Simulation summary

compound & space group & system & theory & remark & result \\
\hline
monoclinic hafnium oxide & P2_1/c, no. 14 & Zr–Nb defect pair (Zr_Hf–Nb_Hf), charge 0, spin 1/2, about C1 symmetry, nucleus: Hf with 7 O at 2.04 to 2.26 Å, 3.29 Å from the atom with the most spin & DD-PBE0 on HSE06 geometries & - & Voronoi spin population of the atom 0.001 electrons \\
MgO & Fm-3m & B on Mg's site next to Ga on Mg's site, in its lowest form at each charge & HSE06 hybrid DFT & not checked against measurements & lowest eigenvalue of the elastic dipole tensor in charge state +2, with the Fermi level at the VBM (positive for lattice expansion) -0.2 eV; elastic dipole P_mid (intermediate eigenvalue, positive for outward expansion of the crystal), charge +2, EF = VBM 1.6 eV; elastic dipole tensor, max. principal value (q = +2, EF at VBM, > 0 for expansion) 7.5 eV \\
H_i defect in amorphous In-W-Zn oxide, cation ratio In:W:Zn = 3:1:2 & - & structure 5, 155 atoms per cell & DD-PBE0 + transition-state theory with r2SCAN prefactors & a learned potential made the glass; the activation energy is too high, to judge by measurements on In-Ga-Zn oxides & activation energy Ea for diffusion of the defect with charge +1 between 100 and 400 °C 1.15 eV; log10 of the Arrhenius prefactor of the diffusivity in cm²/s for charge +1 between 100 and 400 °C -2.1 \\
BaZrO3-based perovskite alloy with 1 Nb on the Zr sublattice and 1 N on the O sublattice per 8 formula units & - & lowest-energy config. found, stress = 0, SG P4, pseudocubic a ≤ b ≤ c & PBEsol on r2SCAN+rVV10 geometries & this method missed its lab check & electronic contribution to the permittivity along a 5.10; b-axis optical permittivity 5.10; optical dielectric constant along the c axis 5.21 \\
gas-phase reaction Fe(OAc)2 → Fe(OAc) + OAc & - & - & a collision-limit estimate on CCSD(T)//PBE0-D3(BJ) & not checked against measurements; a ground state's spin is unsure; the program warned about an electronic state & upper limit of log10 k∞ (k∞ in s⁻¹) at 200 °C -34.2; upper limit of log10 k∞ (k∞ in s⁻¹) at 300 °C -24.8; upper limit of log10 k∞ (k∞ in s⁻¹) at 400 °C -18.3 \\
bare Rh(111) substrate & - & ordered monolayer of the phosphonic acid C10H6F17O3P (R-PO(OH)2 → RPO3* + H2, R = 1H,1H,2H,2H-perfluorodecyl), coverage 2.68 molecules nm⁻², 1 per surface cell & optB88-vdW on rev-vdW-DF2 geometries & this kind of calculation missed its lab check; such changes were mostly too negative; noisy by about 0.05 eV & change in work function after coating (Δφ) 1.02 eV \\
Ge(111), with one H on each top Ge atom & - & etch step (*Ge)GeH2(OH) + HCl(g) → *GeH + GeH2Cl(OH)(g) (HCl breaking the last Ge-Ge back bond), 1.25 nm² cell & r2SCAN+rVV10 & its k-points omit Γ, so the gap may be too wide & vacuum-referenced highest occupied eigenvalue of the slab prior to the step -4.89 eV; slab LUMO energy vs. vacuum before the reaction step -3.41 eV; top of the slab's occupied states relative to vacuum at the end of the step, with any evolved gas removed -4.69 eV \\
SiH4* dissociation to SiH3* + H* on the (111) face of Si-terminated CoSi2 carrying 3.4 acetylacetonate per nm² & - & 1.49 nm² cell, acac: acetylacetonate & r2SCAN+rVV10//rev-vdW-DF2 & the same calculation in rev-vdW-DF2 missed its lab check on clean surfaces' barriers; the surface itself rearranges; the layer rearranges into a lower form than its reference; the layer has a lower arrangement that the search missed; counts from the reactant's rearranged layer; the top may be too high, as its layer is in a higher form than the reactant's & ETS − EIS, with the adsorbed reactant as initial state 2.20 eV \\
orthorhombic (Pca2_1) HfO2(001) ferroelectric capacitor with W(110) electrodes at zero bias & - & 8 cation planes thick, bcc W strained to fit the film, abrupt single-domain model, polarization counted from cubic fluorite, with 1/2 N added for each outermost cation at its top interface, polarized toward the top interface & HSE06 band edges on the r2SCAN+rVV10 line-up & this method missed its lab check & Schottky barrier for electrons ΦBn (P away from the contact) 2.22 eV; electron barrier height for polarization directed toward the interface 2.40 eV; Schottky barrier for holes ΦBp (P away from the contact) 3.93 eV; depth of the valence-band maximum below the electrode Fermi level (P toward the interface) 3.75 eV \\
O substituting for N at the (10-11) twin boundary in WC-type TaN & - & one solute atom per 0.90 nm² & r2SCAN meta-GGA & not checked against measurements & lowest segregation energy, referenced to a substitutional site in bulk TaN (negative values favour segregation) -0.68 eV \\
gaseous PbI2 & - & name: lead diiodide & G0W0@ωB97X-D3(BJ)//ωB97X-D3(BJ) & not checked against measurements & binding energy of occupied level 8, counted from the highest, with levels of like energy grouped 21.1 eV \\
Pca2₁ Hf0.5Zr0.5O2 with Y on 6.25% and W on 3.12% of the cation sites & - & zero external stress, one Zr15Hf14Y2WO64 SQS supercell, one domain, index 1 for the long axis and 3 for the polar axis, pointing along P relative to fluorite & DFT-LDA & not checked against measurements & piezoelectric coefficient e33 -1.64 C/m²; piezoelectric coefficient e31 -1.34 C/m²; piezoelectric coefficient e32 -1.52 C/m²; piezoelectric coefficient e15 -0.16 C/m²; piezoelectric coefficient e24 0.75 C/m² \\
beta-gallium oxide & - & Li–F defect pair (Li_Ga–F_O), charge 0, spin 1/2, on the Ga site with 4 O at a mean 1.84 Å and the O site with 3 Ga at a mean 1.91 Å, about C1 symmetry, nucleus: O with 2 Ga at 1.89 to 2.02 Å and 1 Li at 1.95 Å, with the most spin & HSE06 hybrid DFT & - & spin-up minus spin-down p occupation in the atom's PAW sphere 0.678 electrons \\
monoclinic zirconia & P2_1/c, no. 14 & Ga–F defect pair (Ga_Zr–F_O), ground-state configuration in each charge state & DD-r2SCAN & not checked against measurements & lowest eigenvalue of the elastic dipole tensor in charge state -2, with the Fermi level at the VBM (positive for lattice expansion) 10.7 eV; elastic dipole P_mid (intermediate eigenvalue, positive for outward expansion of the crystal), charge -2, EF = VBM 14.7 eV; elastic dipole tensor, max. principal value (q = -2, EF at VBM, > 0 for expansion) 23.2 eV \\
(Mg, Hf) co-doped layered hexagonal AlN with 8.33% Mg and 8.33% Hf on the cation sites, layers held flat & - & Al40Mg4Hf4N48 SQS supercell, one configuration, coherent with wurtzite (0001) at -1% biaxial strain & DFT-LDA & not checked against measurements & relative energy with respect to the wurtzite film 367.7 meV per formula unit \\
α-cristobalite SiO2(101) with a single-silanol density of 4.9 nm⁻² & - & reaction O-GaMe2* + OH → O-GaMe(CH2)* + H2O (hydrogen abstraction by a radical; following O-H* + GaMe3 → O-GaMe2* + CH4; the grafted Ga is bonded to one O and one OH of the surface), lateral cell size 1.63 nm² & r2SCAN+rVV10 & - & zero-point vibrational energy (ZPVE) correction to the energy of reaction, from separated reactants to separated products -0.01 eV \\
initially bare rutile SnO2(110), after replacing 4.7 O per nm² by 2 Br each & - & reaction O(surface) + Br2(g) → 2 Br(surface) + 1/2 O2(g), 1.29 nm² cell & RPBE//r2SCAN+rVV10 & not checked against measurements; sensitive to the slab's thickness & average ΔE of reaction over the coverage range from zero to the present coverage 0.97 eV \\
chlorine diffusion in bulk face-centered cubic copper & - & - & RPBE & the same calculation in r2SCAN missed its lab check & substitutional chlorine energy relative to the most stable chlorine state there 0.00 eV; excess energy of the Cl_Cu–V_Cu defect complex over the most favorable Cl state there 0.24 eV \\
orthorhombic Hf0.5Zr0.5O2 (Pbcn, nonpolar) doped with 3.12 cation% Sc and 1.56 anion% F & - & unstressed, disorder represented by a single Zr16Hf15ScO63F quasirandom cell & r2SCAN+rVV10 & - & effective coordination number around Sc 5.9; mean Sc bond length 2.095 angstrom; effective coordination number around Hf 5.8; mean Hf bond length 2.080 angstrom; effective coordination number around Zr 5.8; mean Zr bond length 2.095 angstrom \\
Si-H bond oxidation by H2O2 together with HF in water, with the SiH2(SiH3)-H cluster representing silicon & - & 3 additional explicit solvent waters, etchant standard state 1 mol/L, etchant pieces together from the start, non-lowest alternative, single-step oxidation & LC-ωPBE-D3(BJ)/SMD//B3LYP-D4 & this method missed its lab check & effective activation Gibbs energy at 25 °C (maximum rise above the lowest preceding minimum, reactants included) 160.3 kJ/mol \\
an extra Mg atom in amorphous Ru50Ti50 & - & relaxed from the largest voids, mean over sites & r2SCAN meta-GGA & a learned potential made the glass & net atomic charge of Mg at its resting site from Bader analysis 1.51 e; volume of the Bader basin of Mg at its resting site 5.4 Å^3; atomic magnetic moment of Mg at a local energy minimum 0 μB; minimum interatomic distance to Mg at its resting site 2.57 angstrom \\
Pca2₁ ZrO2 with Ba on 3.12% and Ta on 6.25% of the cation sites & - & fully relaxed, one Zr29Ta2BaO64 SQS, uniform switching through the tetragonal P4_2/nmc structure & r2SCAN+rVV10 & - & volume per cation at the transition state 34.41 Å^3; calculated electronic band gap (at the transition state) 4.13 eV \\
Si(100)-p(2×2) buckled-dimer surface, adsorbate-free & - & reaction SiH2Cl2 → SiH2Cl* + Cl* (dissociative adsorption), lateral cell size 1.18 nm² & r2SCAN+rVV10 & its k-points omit Γ, so the gap may be too wide & position of the slab's highest filled level on the vacuum scale prior to the reaction step -5.35 eV; energy of the slab's lowest unoccupied state relative to the vacuum level before reaction -4.90 eV \\
a-In–Ga–Zn–O with cation ratio In:Ga:Zn = 1:2:1 & - & In atom (bonded to 5 O at 2.06 to 2.39 Å), no defects, quench #6 & r2SCAN meta-GGA & such values missed their lab check, which had only other elements; a learned potential made the glass & ¹¹⁵In NMR quadrupolar coupling parameter C_Q -323 MHz; ηQ 0.18 \\